Computed values

- gaseous Cr(CO)5(PF3)⁺, doublet, cation of: pentacarbonyl(trifluorophosphine)chromium: ωB97X-D3(BJ) distance from the chromium centre to a ligand carbon atom 1.984 Å, distance between Cr and P 2.301 Å, smallest angle subtended at chromium by two bonded carbon atoms 86 °, max. bond angle C-Cr-C 179 °, smallest C–Cr–P bond angle 87 °, largest angle subtended at Cr by C and P 178 °